Simulation summary

ScTiPd6 (space group P4/mmm, no. 123) ((001) biaxial strain, ε = -2%) was studied in DFT (PBEsol), where its average volume per atom equals 14.6 Å3/atom.

Ti4VC2N3 (space group R3m, no. 160) was studied in DFT (PBEsol), where its average volume per atom equals 9.4 Å3/atom.

Within DFT (PBEsol), AlMo5 (space group Cmmm, no. 65) (+1.5% (010) biaxial strain, out-of-plane dimension fixed) is found to have an electronic DOS in a window of about ±0.2 eV centered on the Fermi energy of 0.838 states/eV per atom, a strain energy of 10.74 meV atom⁻¹ and a mean in-plane stress σ∥ (positive = tensile) of 7.383 GPa.

Within PET-OMat-S (machine-learned potential), Hf2ZrTiSe8 (space group C2/m, no. 12) (remark: doubtful: it includes the strain energy of another functional's geometry) is found to have a formation enthalpy of -1.27 eV atom⁻¹.